Relaxed structures from a DFT study of Zr(C2H4)Cp2Cl adsorbed on Al-terminated D023-ZrAl3(110)

They can include metastable forms and reference structures, such as a clean host or a free molecule. Learned potentials proposed many of the starting structures, and made any amorphous part.

A slab (Al110C12ClH14Zr31, net moment 0.5 μB), relaxed in rev-vdW-DF2 with the first 80 atoms held:
168
Lattice="16.5987 0 0 -7.5872 14.7631 0 0 0 30" pbc="T T F"
Al 8.299 0 6
Al 15.389 0.738 6
Al 5.881 1.476 6
Al 12.971 2.215 6
Al 3.462 2.953 6
Al 10.552 3.691 6
Al 1.044 4.429 6
Al 8.134 5.167 6
Al -1.375 5.905 6
Al 5.715 6.643 6
Al -3.794 7.382 6
Al 3.296 8.12 6
Al 10.386 8.858 6
Al 0.878 9.596 6
Al 7.968 10.334 6
Al -1.541 11.072 6
Al 5.549 11.81 6
Al -3.959 12.549 6
Al 3.131 13.287 6
Al -6.378 14.025 6
Al 3.546 0.37 7.417
Zr 10.692 1.2 7.417
Zr 1.07 1.753 7.417
Al 8.216 2.583 7.417
Al -1.292 3.323 7.417
Zr 5.854 4.153 7.417
Zr 12.831 4.705 7.417
Al 3.379 5.535 7.417
Al 10.47 6.275 7.417
Zr 1.017 7.105 7.417
Zr 7.994 7.658 7.417
Al -1.458 8.488 7.417
Al 5.633 9.228 7.417
Zr -3.82 10.058 7.417
Zr 3.157 10.611 7.417
Al 10.303 11.441 7.417
Al 0.796 12.181 7.417
Zr 7.942 13.011 7.417
Zr -1.68 13.563 7.417
Al 5.466 14.393 7.417
Al 8.299 0 8.834
Al 15.389 0.738 8.834
Al 5.881 1.476 8.834
Al 12.971 2.215 8.834
Al 3.462 2.953 8.834
Al 10.552 3.691 8.834
Al 1.044 4.429 8.834
Al 8.134 5.167 8.834
Al -1.375 5.905 8.834
Al 5.715 6.643 8.834
Al -3.794 7.382 8.834
Al 3.296 8.12 8.834
Al 10.386 8.858 8.834
Al 0.878 9.596 8.834
Al 7.968 10.334 8.834
Al -1.541 11.072 8.834
Al 5.549 11.81 8.834
Al -3.959 12.549 8.834
Al 3.131 13.287 8.834
Al -6.378 14.025 8.834
Zr 3.488 0.276 10.25
Al 10.634 1.106 10.25
Al 1.127 1.846 10.25
Zr 8.273 2.676 10.25
Zr -1.349 3.229 10.25
Al 5.797 4.059 10.25
Al 12.889 4.799 10.25
Zr 3.436 5.629 10.25
Zr 10.413 6.182 10.25
Al 0.96 7.012 10.25
Al 8.051 7.752 10.25
Zr -1.401 8.582 10.25
Zr 5.576 9.134 10.25
Al -3.877 9.964 10.25
Al 3.214 10.704 10.25
Zr 10.36 11.534 10.25
Zr 0.738 12.087 10.25
Al 7.885 12.917 10.25
Al -1.623 13.657 10.25
Zr 5.523 14.487 10.25
Al 8.3 0.005 11.587
Al 5.883 1.477 11.583
Al 3.462 2.951 11.579
Al 1.046 4.427 11.581
Al -1.372 5.904 11.561
Al 12.801 7.38 11.607
Al 10.385 8.854 11.573
Al 7.969 10.336 11.582
Al 5.548 11.811 11.581
Al 3.129 13.288 11.582
Al 15.381 0.744 11.717
Al 12.986 2.199 11.711
Al 10.542 3.704 11.723
Al 8.15 5.157 11.73
Al 5.697 6.657 11.719
Al 3.306 8.115 11.717
Al 0.856 9.609 11.723
Al -1.53 11.06 11.727
Al -3.975 12.554 11.724
Al -6.36 14.012 11.72
Zr 1.088 1.757 13.048
Zr 5.836 4.152 13.038
Zr 12.868 4.706 13.016
Zr 1.004 7.099 13.047
Zr 3.155 10.629 13.048
Zr 7.938 12.995 13.049
Zr 10.693 1.2 13.064
Zr 7.987 7.668 13.052
Zr -3.839 10.031 13.058
Zr -1.671 13.58 13.057
Al 10.416 6.164 13.344
Al 3.507 0.294 13.419
Al 8.303 2.732 13.397
Al -1.316 3.233 13.375
Al 3.413 5.62 13.386
Al -1.438 8.543 13.432
Al 5.571 9.157 13.391
Al 10.346 11.511 13.411
Al 0.745 12.111 13.417
Al 5.52 14.463 13.386
Al 8.303 0.023 14.236
Al 5.897 1.501 14.228
Al 3.471 2.963 14.224
Al 1.049 4.427 14.232
Al -1.367 5.885 14.187
Al 10.367 8.849 14.214
Al 7.954 10.325 14.227
Al 5.545 11.811 14.23
Al 3.133 13.3 14.227
Al 12.786 7.333 14.357
Al 15.393 0.738 14.545
Al 13.033 2.19 14.511
Al 5.656 6.673 14.541
Al 3.292 8.122 14.544
Al 0.858 9.604 14.554
Al -1.54 11.057 14.557
Al -3.97 12.543 14.553
Al -6.364 14.013 14.553
Al 10.737 3.638 14.719
Al 7.987 5.247 14.714
H 10.679 5.497 16.396
C 10.175 4.503 16.498
C 8.66 4.644 16.527
H 8.194 3.657 16.69
H 14.156 4.418 16.666
Cl 12.684 7.306 16.862
H 8.262 5.323 17.301
H 10.602 3.904 17.358
H 12.469 2.502 17.5
C 13.822 4.271 17.693
H 9.164 7.199 18.029
C 12.925 3.265 18.13
Zr 11.791 5.511 18.457
C -2.406 5.055 18.828
H -1.717 5.895 18.823
C 9.768 6.892 18.881
H 11.21 8.586 19.084
C 10.839 7.63 19.443
C 12.71 3.432 19.521
H 8.879 4.908 19.455
C 9.625 5.68 19.628
C 13.508 4.529 19.956
H 12.072 2.812 20.147
C 11.386 6.875 20.51
C 10.622 5.677 20.634
H 13.586 4.894 20.976
H 12.223 7.171 21.136
H 10.779 4.895 21.373

A slab (Al110C12ClH14Zr31), relaxed in rev-vdW-DF2 with the first 80 atoms held:
168
Lattice="16.5987 0 0 -7.5872 14.7631 0 0 0 30" pbc="T T F"
Al 8.299 0 6
Al 15.389 0.738 6
Al 5.881 1.476 6
Al 12.971 2.215 6
Al 3.462 2.953 6
Al 10.552 3.691 6
Al 1.044 4.429 6
Al 8.134 5.167 6
Al -1.375 5.905 6
Al 5.715 6.643 6
Al -3.794 7.382 6
Al 3.296 8.12 6
Al 10.386 8.858 6
Al 0.878 9.596 6
Al 7.968 10.334 6
Al -1.541 11.072 6
Al 5.549 11.81 6
Al -3.959 12.549 6
Al 3.131 13.287 6
Al -6.378 14.025 6
Al 3.546 0.37 7.417
Zr 10.692 1.2 7.417
Zr 1.07 1.753 7.417
Al 8.216 2.583 7.417
Al -1.292 3.323 7.417
Zr 5.854 4.153 7.417
Zr 12.831 4.705 7.417
Al 3.379 5.535 7.417
Al 10.47 6.275 7.417
Zr 1.017 7.105 7.417
Zr 7.994 7.658 7.417
Al -1.458 8.488 7.417
Al 5.633 9.228 7.417
Zr -3.82 10.058 7.417
Zr 3.157 10.611 7.417
Al 10.303 11.441 7.417
Al 0.796 12.181 7.417
Zr 7.942 13.011 7.417
Zr -1.68 13.563 7.417
Al 5.466 14.393 7.417
Al 8.299 0 8.834
Al 15.389 0.738 8.834
Al 5.881 1.476 8.834
Al 12.971 2.215 8.834
Al 3.462 2.953 8.834
Al 10.552 3.691 8.834
Al 1.044 4.429 8.834
Al 8.134 5.167 8.834
Al -1.375 5.905 8.834
Al 5.715 6.643 8.834
Al -3.794 7.382 8.834
Al 3.296 8.12 8.834
Al 10.386 8.858 8.834
Al 0.878 9.596 8.834
Al 7.968 10.334 8.834
Al -1.541 11.072 8.834
Al 5.549 11.81 8.834
Al -3.959 12.549 8.834
Al 3.131 13.287 8.834
Al -6.378 14.025 8.834
Zr 3.488 0.276 10.25
Al 10.634 1.106 10.25
Al 1.127 1.846 10.25
Zr 8.273 2.676 10.25
Zr -1.349 3.229 10.25
Al 5.797 4.059 10.25
Al 12.889 4.799 10.25
Zr 3.436 5.629 10.25
Zr 10.413 6.182 10.25
Al 0.96 7.012 10.25
Al 8.051 7.752 10.25
Zr -1.401 8.582 10.25
Zr 5.576 9.134 10.25
Al -3.877 9.964 10.25
Al 3.214 10.704 10.25
Zr 10.36 11.534 10.25
Zr 0.738 12.087 10.25
Al 7.885 12.917 10.25
Al -1.623 13.657 10.25
Zr 5.523 14.487 10.25
Al 8.298 0 11.585
Al 5.883 1.477 11.584
Al 3.462 2.951 11.582
Al 1.044 4.429 11.581
Al -1.375 5.907 11.581
Al 12.802 7.381 11.589
Al 10.388 8.858 11.584
Al 7.969 10.337 11.58
Al 5.549 11.81 11.581
Al 3.13 13.285 11.581
Al 15.379 0.745 11.718
Al 12.992 2.204 11.722
Al 10.542 3.696 11.708
Al 8.145 5.163 11.711
Al 5.692 6.655 11.724
Al 3.307 8.114 11.719
Al 0.859 9.607 11.722
Al -1.526 11.063 11.724
Al -3.974 12.558 11.724
Al -6.359 14.014 11.722
Zr 10.696 1.183 13.039
Zr 7.989 7.682 13.034
Zr 3.158 10.626 13.05
Zr 7.941 12.996 13.049
Zr 1.083 1.761 13.05
Zr 5.844 4.149 13.053
Zr 12.842 4.709 13.054
Zr 1.006 7.096 13.051
Zr -3.83 10.042 13.058
Zr -1.67 13.578 13.057
Al 3.504 0.297 13.412
Al 8.301 2.72 13.38
Al -1.331 3.237 13.398
Al 3.42 5.62 13.395
Al 10.39 6.149 13.36
Al -1.418 8.558 13.412
Al 5.574 9.158 13.389
Al 10.347 11.509 13.411
Al 0.752 12.112 13.413
Al 5.524 14.463 13.393
Al 8.309 0.022 14.232
Al 5.896 1.484 14.226
Al 3.469 2.962 14.228
Al 1.044 4.429 14.23
Al -1.381 5.895 14.227
Al 12.79 7.369 14.238
Al 10.377 8.837 14.231
Al 7.96 10.326 14.225
Al 5.549 11.811 14.23
Al 3.137 13.297 14.228
Al 15.391 0.736 14.546
Al 13.014 2.179 14.547
Al 3.298 8.121 14.55
Al 8.014 5.261 14.649
Al 5.675 6.676 14.551
Al 0.863 9.605 14.555
Al -1.527 11.064 14.554
Al -3.973 12.556 14.554
Al -6.363 14.015 14.554
Al 10.683 3.609 14.664
C 8.944 5.084 16.484
H 9.338 2.881 16.59
C 9.835 3.866 16.555
H 9.522 6.012 16.585
H 6.565 3.354 16.747
H 10.732 3.912 17.206
H 8.057 5.151 17.178
C 6.735 3.21 17.816
H 7.674 1.186 17.902
C 7.306 2.07 18.42
H 11.39 6.049 18.354
H 8.949 7.191 18.618
H 5.983 5.132 18.693
Zr 8.952 3.982 18.84
C 6.445 4.157 18.839
C 10.67 5.845 19.145
Cl 10.445 2.039 19.238
C 9.383 6.446 19.282
C 7.351 2.29 19.825
C 6.806 3.57 20.083
C 10.854 4.959 20.23
H 11.72 4.325 20.395
C 8.775 5.914 20.44
H 7.755 1.602 20.561
H 7.796 6.187 20.823
C 9.676 4.971 21.018
H 6.681 4.02 21.064
H 9.501 4.378 21.913

A slab (Al110C12ClH14Zr31, net moment 0.6 μB), relaxed in rev-vdW-DF2 with the first 80 atoms held:
168
Lattice="16.5987 0 0 -7.5872 14.7631 0 0 0 30" pbc="T T F"
Al 8.299 0 6
Al 15.389 0.738 6
Al 5.881 1.476 6
Al 12.971 2.215 6
Al 3.462 2.953 6
Al 10.552 3.691 6
Al 1.044 4.429 6
Al 8.134 5.167 6
Al -1.375 5.905 6
Al 5.715 6.643 6
Al -3.794 7.382 6
Al 3.296 8.12 6
Al 10.386 8.858 6
Al 0.878 9.596 6
Al 7.968 10.334 6
Al -1.541 11.072 6
Al 5.549 11.81 6
Al -3.959 12.549 6
Al 3.131 13.287 6
Al -6.378 14.025 6
Al 3.546 0.37 7.417
Zr 10.692 1.2 7.417
Zr 1.07 1.753 7.417
Al 8.216 2.583 7.417
Al -1.292 3.323 7.417
Zr 5.854 4.153 7.417
Zr 12.831 4.705 7.417
Al 3.379 5.535 7.417
Al 10.47 6.275 7.417
Zr 1.017 7.105 7.417
Zr 7.994 7.658 7.417
Al -1.458 8.488 7.417
Al 5.633 9.228 7.417
Zr -3.82 10.058 7.417
Zr 3.157 10.611 7.417
Al 10.303 11.441 7.417
Al 0.796 12.181 7.417
Zr 7.942 13.011 7.417
Zr -1.68 13.563 7.417
Al 5.466 14.393 7.417
Al 8.299 0 8.834
Al 15.389 0.738 8.834
Al 5.881 1.476 8.834
Al 12.971 2.215 8.834
Al 3.462 2.953 8.834
Al 10.552 3.691 8.834
Al 1.044 4.429 8.834
Al 8.134 5.167 8.834
Al -1.375 5.905 8.834
Al 5.715 6.643 8.834
Al -3.794 7.382 8.834
Al 3.296 8.12 8.834
Al 10.386 8.858 8.834
Al 0.878 9.596 8.834
Al 7.968 10.334 8.834
Al -1.541 11.072 8.834
Al 5.549 11.81 8.834
Al -3.959 12.549 8.834
Al 3.131 13.287 8.834
Al -6.378 14.025 8.834
Zr 3.488 0.276 10.25
Al 10.634 1.106 10.25
Al 1.127 1.846 10.25
Zr 8.273 2.676 10.25
Zr -1.349 3.229 10.25
Al 5.797 4.059 10.25
Al 12.889 4.799 10.25
Zr 3.436 5.629 10.25
Zr 10.413 6.182 10.25
Al 0.96 7.012 10.25
Al 8.051 7.752 10.25
Zr -1.401 8.582 10.25
Zr 5.576 9.134 10.25
Al -3.877 9.964 10.25
Al 3.214 10.704 10.25
Zr 10.36 11.534 10.25
Zr 0.738 12.087 10.25
Al 7.885 12.917 10.25
Al -1.623 13.657 10.25
Zr 5.523 14.487 10.25
Al 8.301 0.002 11.588
Al 5.885 1.475 11.588
Al 3.461 2.949 11.582
Al 1.041 4.427 11.581
Al -1.376 5.907 11.581
Al 12.804 7.38 11.589
Al 10.39 8.856 11.585
Al 7.97 10.336 11.581
Al 5.55 11.814 11.581
Al 3.129 13.287 11.581
Al 15.38 0.745 11.719
Al 12.99 2.204 11.722
Al 10.536 3.7 11.732
Al 8.138 5.164 11.694
Al 5.691 6.657 11.709
Al 3.298 8.119 11.706
Al 0.856 9.61 11.721
Al -1.527 11.065 11.725
Al -3.973 12.558 11.725
Al -6.358 14.013 11.722
Zr 10.702 1.186 13.046
Zr 5.839 4.157 13.034
Zr 1 7.095 13.047
Zr 7.984 7.669 13.032
Zr 3.158 10.632 13.047
Zr 7.943 12.994 13.05
Zr 1.085 1.76 13.05
Zr 12.845 4.704 13.051
Zr -3.83 10.04 13.058
Zr -1.668 13.582 13.059
Al 3.509 0.302 13.415
Al 8.301 2.706 13.358
Al -1.327 3.238 13.394
Al 3.438 5.643 13.444
Al 10.395 6.14 13.365
Al -1.42 8.558 13.412
Al 5.564 9.127 13.444
Al 10.348 11.506 13.415
Al 0.751 12.116 13.412
Al 5.526 14.463 13.393
Al 8.311 0.028 14.238
Al 5.896 1.506 14.237
Al 3.472 2.97 14.227
Al 1.049 4.429 14.227
Al -1.383 5.893 14.227
Al 12.787 7.361 14.239
Al 10.37 8.831 14.229
Al 7.958 10.319 14.223
Al 5.553 11.806 14.227
Al 3.138 13.301 14.227
Al 15.391 0.737 14.545
Al 13.018 2.185 14.543
Al 3.263 8.141 14.514
Al 8.045 5.214 14.553
Al 0.856 9.61 14.551
Al -1.529 11.066 14.554
Al -3.971 12.557 14.555
Al -6.359 14.014 14.553
Al 5.705 6.654 14.656
Al 10.67 3.625 14.763
C 8.641 4.89 16.483
C 9.866 3.975 16.602
H 8.82 5.958 16.698
H 7.676 4.464 16.826
H 9.573 2.989 17.004
Cl 5.71 6.64 17.149
H 8.539 8.413 17.195
H 10.629 4.38 17.292
H 7.177 2.627 17.94
H 10.569 6.836 18.039
C 8.654 7.996 18.196
H 4.93 4.003 18.461
C 9.718 7.16 18.636
Zr 7.606 5.773 18.67
C 7.017 3.289 18.79
C 5.827 3.997 19.075
C 7.76 8.185 19.289
H 6.848 8.776 19.271
C 7.972 3.59 19.802
H 8.979 3.185 19.87
C 9.47 6.811 19.986
C 6.025 4.74 20.271
C 8.264 7.452 20.392
H 10.098 6.174 20.606
C 7.347 4.47 20.731
H 5.287 5.372 20.761
H 7.811 7.394 21.378
H 7.796 4.851 21.644

A slab (Al110C12ClH14Zr31), relaxed in rev-vdW-DF2 with the first 80 atoms held:
168
Lattice="16.5987 0 0 -7.5872 14.7631 0 0 0 30" pbc="T T F"
Al 8.299 0 6
Al 15.389 0.738 6
Al 5.881 1.476 6
Al 12.971 2.215 6
Al 3.462 2.953 6
Al 10.552 3.691 6
Al 1.044 4.429 6
Al 8.134 5.167 6
Al -1.375 5.905 6
Al 5.715 6.643 6
Al -3.794 7.382 6
Al 3.296 8.12 6
Al 10.386 8.858 6
Al 0.878 9.596 6
Al 7.968 10.334 6
Al -1.541 11.072 6
Al 5.549 11.81 6
Al -3.959 12.549 6
Al 3.131 13.287 6
Al -6.378 14.025 6
Al 3.546 0.37 7.417
Zr 10.692 1.2 7.417
Zr 1.07 1.753 7.417
Al 8.216 2.583 7.417
Al -1.292 3.323 7.417
Zr 5.854 4.153 7.417
Zr 12.831 4.705 7.417
Al 3.379 5.535 7.417
Al 10.47 6.275 7.417
Zr 1.017 7.105 7.417
Zr 7.994 7.658 7.417
Al -1.458 8.488 7.417
Al 5.633 9.228 7.417
Zr -3.82 10.058 7.417
Zr 3.157 10.611 7.417
Al 10.303 11.441 7.417
Al 0.796 12.181 7.417
Zr 7.942 13.011 7.417
Zr -1.68 13.563 7.417
Al 5.466 14.393 7.417
Al 8.299 0 8.834
Al 15.389 0.738 8.834
Al 5.881 1.476 8.834
Al 12.971 2.215 8.834
Al 3.462 2.953 8.834
Al 10.552 3.691 8.834
Al 1.044 4.429 8.834
Al 8.134 5.167 8.834
Al -1.375 5.905 8.834
Al 5.715 6.643 8.834
Al -3.794 7.382 8.834
Al 3.296 8.12 8.834
Al 10.386 8.858 8.834
Al 0.878 9.596 8.834
Al 7.968 10.334 8.834
Al -1.541 11.072 8.834
Al 5.549 11.81 8.834
Al -3.959 12.549 8.834
Al 3.131 13.287 8.834
Al -6.378 14.025 8.834
Zr 3.488 0.276 10.25
Al 10.634 1.106 10.25
Al 1.127 1.846 10.25
Zr 8.273 2.676 10.25
Zr -1.349 3.229 10.25
Al 5.797 4.059 10.25
Al 12.889 4.799 10.25
Zr 3.436 5.629 10.25
Zr 10.413 6.182 10.25
Al 0.96 7.012 10.25
Al 8.051 7.752 10.25
Zr -1.401 8.582 10.25
Zr 5.576 9.134 10.25
Al -3.877 9.964 10.25
Al 3.214 10.704 10.25
Zr 10.36 11.534 10.25
Zr 0.738 12.087 10.25
Al 7.885 12.917 10.25
Al -1.623 13.657 10.25
Zr 5.523 14.487 10.25
Al 8.302 0.001 11.581
Al 5.885 1.474 11.582
Al 3.468 2.95 11.555
Al -1.37 5.907 11.559
Al -3.793 7.386 11.579
Al 10.385 8.859 11.582
Al 7.969 10.335 11.584
Al 5.552 11.809 11.584
Al 3.13 13.284 11.58
Al 15.376 0.746 11.707
Al 12.976 2.216 11.694
Al 10.531 3.704 11.719
Al 1.035 4.423 11.659
Al 8.149 5.159 11.72
Al 5.696 6.654 11.723
Al 3.308 8.105 11.725
Al 0.863 9.603 11.721
Al -1.523 11.062 11.721
Al -3.971 12.558 11.718
Al -6.364 14.011 11.71
Zr 10.685 1.187 13.045
Zr 1.091 1.742 13.017
Zr 5.855 4.143 13.048
Zr 12.836 4.731 13.042
Zr -3.827 10.049 13.05
Zr -1.663 13.57 13.049
Zr 1.002 7.095 13.057
Zr 7.997 7.67 13.051
Zr 3.165 10.619 13.054
Zr 7.943 13.012 13.063
Al 3.511 0.277 13.387
Al 8.266 2.659 13.402
Al -1.314 3.241 13.367
Al 3.393 5.579 13.441
Al 10.419 6.204 13.405
Al -1.415 8.576 13.402
Al 5.583 9.148 13.419
Al 10.352 11.517 13.399
Al 0.755 12.101 13.412
Al 5.559 14.522 13.492
Al 8.305 0 14.231
Al 5.888 1.472 14.231
Al 3.48 2.929 14.177
Al -1.387 5.93 14.187
Al 12.794 7.39 14.23
Al 10.382 8.864 14.232
Al 7.966 10.344 14.231
Al 5.553 11.826 14.23
Al 3.145 13.291 14.224
Al 12.943 2.264 14.487
Al 1.023 4.417 14.473
Al -3.961 12.552 14.549
Al -6.351 14.019 14.517
Al 10.535 3.706 14.553
Al 8.144 5.162 14.555
Al 5.699 6.643 14.555
Al 3.3 8.096 14.56
Al 0.865 9.595 14.556
Al -1.529 11.068 14.556
Al 15.461 0.784 14.679
H 0.811 2.746 16.179
C 0.678 3.824 16.437
H -0.401 4.034 16.57
H 2.761 1.193 16.752
Cl 15.265 1.11 17.025
H 2.632 4.165 17.328
C 1.563 4.296 17.541
H -6.648 14.239 17.738
C 2.416 1.155 17.786
H 1.37 5.324 17.867
C 1.468 0.236 18.307
H 14.004 3.579 18.269
Zr 0.431 2.56 18.524
H -0.811 5.543 18.69
H 3.618 2.756 18.797
C 2.86 1.982 18.857
C -1.833 3.595 19.046
C -0.896 4.625 19.267
C 1.29 0.512 19.681
C 2.159 1.592 20.023
C 15.015 2.558 19.992
H 14.459 1.628 20.082
C -0.054 4.24 20.344
H -6.966 14.747 20.357
H 0.773 4.819 20.747
C -0.5 2.974 20.808
H 2.288 2.022 21.013
H -0.082 2.415 21.641
